Computed values

PBEsol on r²SCAN+rVV10 geometries gives a free-standing (011) slab of polar orthorhombic (Pca21) Hf0.5Zr0.5O2 with 8 cation layers (spontaneous polarization along c, Hf/Zr/Hf/Zr plane sequence, top and bottom surfaces each with 1 HF added per 37 Å²) (remark: not checked against measurements; it may have no barrier to the lower form; sensitive to the arrangement of H; only metastable) an E_vac at the face with positive polarisation charge referenced to E_vac at the face with negative polarisation charge of -1.76 eV.